According to r2SCAN+D3(BJ), Cd₂Sn₂AsP₃ in No. 5 has a CBM effective mass of 0.05 m_0. At the LDA level, Na₂Cd₃Se₂S₂ in No. 35 shows a CBM effective mass of 0.13 m_0. At the r2SCAN level, In₂Ga₄AsP₅ in No. 8 shows a CBM effective mass of 0.12 m_0. At the GFN1-xTB (tight binding) level, Ag₄I₃Br in No. 221 shows a CBM effective mass of 0.41 m_0. At the r2SCAN level, MgCdZn₂O₄ (magnesium cadmium zinc oxide) in No. 38 shows a CBM effective mass of 0.23 m_0. At the r2SCAN level, Y₂Sc₃AlN₆ (yttrium scandium aluminum nitride) in No. 12 shows a CBM effective mass of 0.28 m_0. At the r2SCAN level, Hf₃ZrO₈ (hafnium zirconium oxide) in No. 121 shows a CBM effective mass of 0.87 m_0. At the LDA level, an ultrathin sheet of GaS (gallium sulfide) in No. 187 (1 layer) shows a CBM effective mass of 0.49 m_0. At the r2SCAN level, ScInAl₂N₄ (scandium indium aluminum nitride) in No. 6 shows a CBM effective mass of 0.27 m_0. According to r2SCAN+rVV10, an ultrathin sheet of MoO₃-II (2 layers) has a CBM effective mass of 0.68 m_0. At the revPBE level, Rb₃Ag₂AuC₆N₆ in No. 2 shows a CBM effective mass of 1.02 m_0. At the mBJ level, InGaAl₄N₆ (indium gallium aluminum nitride) in No. 6 shows a CBM effective mass of 0.29 m_0.